First-principles data

We ran r2SCAN+SOC on holes in Cs₄PbCl₆ (space group #167) (remark: The holes are so heavy that they may hop rather than move in bands, which the calculation assumes) and found that its thermopower S with 1e+18 carriers/cm³ at 600 K is 761 uV/K, its thermopower S with 1e+19 carriers/cm³ at 600 K is 562 uV/K, its thermopower S with 1e+20 carriers/cm³ at 600 K is 363 uV/K and its thermopower S with 1e+21 carriers/cm³ at 600 K is 154 uV/K.

When electrons as charge carriers in CaSnO₃ (calcium tin oxide) (space group #62) is calculated with HSE06+SOC, the thermopower S with 1e+18 carriers/cm³ at 600 K is -462 uV/K, the thermopower S with 1e+19 carriers/cm³ at 600 K is -268 uV/K and the thermopower S with 1e+20 carriers/cm³ at 600 K is -103 uV/K.